DFT results

Formula  Space group  Theory  Remark  CBM effective mass [m₀]
Cs5F4Cl  C2/m, monoclinic  DFT (r2SCAN)  -  0.42
CsAgPtF6  P312  DFT (r2SCAN)  doubtful  3.64
indium gallium vanadium oxide (InGaV2O8)  C2/m, monoclinic  DFT (LDA)  doubtful  2.36
Li-Ti-Pt-In compound LiTiPtIn  F-43m, cubic  MS-B86bl  -  2.80
La4O4TeS  Cmmm, orthorhombic  DFT (r2SCAN)  -  0.75
Li4CuNBr2  Immm, orthorhombic  DFT-PBEsol  doubtful  0.39
lithium mercury indium telluride (Li3Hg2In3Te8)  P-4, tetragonal  AM05  -  0.12
As2OSe2  C2/m  DFT (LDA)  -  0.24
CsRb3Br3I  Amm2, orthorhombic  WC  -  0.37
hafnium tin sulfide (HfSnS4)  C2/c, monoclinic  r2SCAN+rVV10  -  0.60
B5P3AsSb  R3m, rhombohedral  DFT (r2SCAN)  -  0.32
ScTaO4  P21/c  LAK  -  0.70
Ba3SrSn2Te6  Cm  DFT-PBEsol  -  0.24
Ra2YAsO6  Fm-3m  hybrid DFT (HSE06)  doubtful  0.40
HgZn3Te3S  Cm, monoclinic  DFT-PBEsol  doubtful: the gap is so narrow that the bands may be inverted  0.06
barium gold nitride (Ba2AuN)  R-3m, rhombohedral  DFT (r2SCAN)  -  0.26
CaOCl  C2/m, monoclinic  PBEsol+D3  doubtful  1.34
Cs2Sn2Br3Cl2I  Amm2  EV93  -  0.23
Ag2Ga2SeSTe2  P1  DFT (LDA)  doubtful: the gap is so narrow that the bands may be inverted  0.05
CsPH2  Imm2, orthorhombic  DFT-PBEsol  -  0.63
cesium aluminum telluride (CsAlTe2)  C2, monoclinic  DFT-PBEsol  -  0.83
PtSiO3  C2/m  DFT-PBEsol  -  1.18
barium samarium zirconium oxide (Ba2SmZrO6)  C2/m, monoclinic  hybrid DFT (HSE06)  -  1.80
barium magnesium chromium oxide (Ba2MgCrO6)  Fm-3m, cubic  DFT (r2SCAN)  -  1.15